formula	space group	system	method	result
pyrite-type PtN2	-	Lu-for-Pt substitution, 1 out of 8	DFT (PBEsol)	substitutional energy -1.52 eV
HfTiPtS6 (hafnium titanium platinum sulfide)	No. 156	Se-for-S substitution (site 6 of 6), 1 out of 24	r2SCAN+D3(BJ)	cell parameter a 3.537 angstrom; cell length c 16.83 angstrom; ⟨d_NN⟩ (dopant site, 3-fold coordination) 2.640 angstrom; volumetric strain based on volume per atom 0.551 %